Q: What does DFT-r2SCAN give for a (001)-oriented RuBa₃O₇ surface in P4/mbm (top layer a half-occupied layer of O, then Ba₂O)?
A: The electron work function is 4.03 eV.